DFT results

* KScC2O6 [R-3]: r²SCAN abs(CQ) for Sc 4.53 MHz, maximum scandium nuclear quadrupole resonance (NQR) frequency 0.970 MHz, Vzz(C) 3.06 ×10²¹ V/m², η of the EFG at C 0.00, Vzz(O) 12.4 ×10²¹ V/m², η of the EFG at O 0.96
* Ho3CsTe5 [Pnma]: r2SCAN+rVV10 formation energy from the elements -1.68 eV/atom
* HfS2 [P6_3/mmc]: r2SCAN+rVV10 in-plane electron effective mass m*ab 0.45 m₀, electron effective mass me* along the c direction 0.87 m₀
* Ag2EuGeSe4 [I222]: r2SCAN+rVV10 mean Bader atomic volume of silver 21.1 Å^3, mean Bader atomic volume of europium 21.8 Å^3, mean Bader atomic volume of germanium 14.8 Å^3, mean Bader atomic volume of selenium 29.5 Å^3
* Y2PdIn [P4/mmm]: r²SCAN Vzz(Y) 1.20 ×10²¹ V/m², η of the EFG at Y 0.00, Vzz(Pd) 2.46 ×10²¹ V/m², η of the EFG at Pd 0.00, abs(CQ) for Pd 39.2 MHz, maximum palladium nuclear quadrupole resonance (NQR) frequency 11.8 MHz
* MoPu3Na4N8 [Cm]: r²SCAN Mo local moment 0.14 μ_B
* Cu2MgP2O8 [P1]: r2SCAN shifted to the HSE06 gap static refractive index n(0) 1.74, high-frequency dielectric constant 3.04, refractive index n (λ = 589 nm) 1.78, static electronic birefringence 0.122, birefringence at 589 nm 0.144, Abbe number Vd 28
* MgSb2Se4 [C2/m]: r2SCAN+rVV10 Vzz(Mg) -0.101 ×10²¹ V/m², η of the EFG at Mg 0.72, abs(CQ) for Mg 0.485 MHz, maximum magnesium nuclear quadrupole resonance (NQR) frequency 0.135 MHz, Vzz(Sb) -15.2 ×10²¹ V/m², η of the EFG at Sb 0.04
* Ga2ZnPt2NiZr3 [Amm2]: r²SCAN mean Bader atomic volume of zirconium 13.5 Å^3, mean Bader atomic volume of nickel 15.5 Å^3, mean Bader atomic volume of platinum 24.2 Å^3, mean Bader atomic volume of zinc 15.0 Å^3, mean Bader atomic volume of gallium 16.0 Å^3
* CuAuGa2Te4 [I-42m]: r2SCAN+rVV10 solar energy absorption of an opaque layer 66 %, daylight transmission at 10 nm thickness 50 %, hyperbolic window width 0.00 eV, average interband ε₂ between 800 and 2500 nm 5.7
* AgSnF5 [C2/c]: r²SCAN first-order pressure coefficient of the electronic gap 186 meV/GPa, calculated hydrostatic deformation potential of the gap (dE_g/dlnV) -1.39 eV, calculated logarithmic volume derivative of the minimum direct bandgap -1.39 eV, bulk modulus 7.5 GPa
* Pd2NiSb4 [C2/m]: r²SCAN shear modulus of elasticity 38.3 GPa, Young's modulus 101 GPa, Poisson coefficient 0.32, density 8.61 g/cm3, bulk modulus 93.4 GPa, elastic anisotropy index Aᵁ 0.77